DFT results

Th₂Ge (space group I4/mcm, No. 140) / r2SCAN / volumetric mass density: 10.61 g/cm³ / energy relative to competing phases: -13 meV/atom / energy of cohesion: 5.88 eV atom⁻¹ / D(EF): 0.60 per eV per atom
ScAl₃ (100)/BaHfN₂ (001) interface / r²SCAN+rVV10 (remark: this method failed a lab check: work of separation) / work of separation: 1.37 J/m²
LaScO₃ (001)/SnO₂ (100) junction, coincidence cell 2 / r²SCAN+rVV10 with HSE06 band edges / VBM of the film relative to the substrate: -0.0743 eV / CBM of the film relative to the substrate: 2.91 eV
MgV₂O₆ (201)/cubic HfO₂ (111) interface / r²SCAN+rVV10 / work of separation: 1.04 J/m² / minimum atom–atom distance between film and substrate: 1.97 Å / interface dipole: 0.775 eV
ZrCoBi (110)/SrN₂O₆ (110) junction / r²SCAN+rVV10 with HSE06 band edges / VBM of the film relative to the substrate: 4.36 eV / CBM of the film relative to the substrate: -0.128 eV
NaCl-type PaN / r2SCAN / formation energy: -1.78 eV atom⁻¹
GaSiO₃ (space group P3̄1m, No. 162) / HSE06 / n-type Fermi surface complexity factor Nv*K* from HSE06: 1 / effective mass m* of electrons along the axis of smallest mass from the HSE06 hybrid functional: 0.33 m0 / HSE06 electron effective mass along the heaviest direction: 0.48 m0 / minimum vertical separation between the two lowest conduction bands near the CBM (HSE06): 1.92 eV / assured HSE06 conduction-band complexity factor: 1 / assured conduction-band density of states effective mass at the HSE06 level: 0.41 m0
Fe₃Bi gate electrode on a-Al₂O₃ / r²SCAN with HSE06 band edges (remark: a learned potential made the glass; doubtful) / hole injection barrier: 3.95 eV
LiPb (112̄0)/VN (100) interface / r²SCAN+rVV10 / work of separation: 1.00 J/m² / minimum atom–atom distance between film and substrate: 2.04 Å / contact potential: 0.00656 eV
Sr2YSbO6 (space group P21/c), partner: Al(001), face: (0 1 0) / r2SCAN / adhesion work on the Al(001) surface (r2SCAN meta-GGA): 1.78 J/m² / wetting ratio with the aluminum (001) surface calculated using the r²SCAN meta-GGA: 0.83 / interfacial energy with Al(001) (r2SCAN): 0.68 J/m²
WB₂ (0001)/RuTe₂ (111) interface / r²SCAN+rVV10 with HSE06 band edges (remark: this method failed a lab check: a barrier's change between two metals on one substrate) / electron injection barrier: -0.402 eV / hole injection barrier: 1.10 eV
RuAl (110)/PrMg₂ (110) interface / r²SCAN+rVV10 / work of separation: 3.07 J/m² / minimum atom–atom distance between film and substrate: 2.59 Å / contact potential: 1.58 eV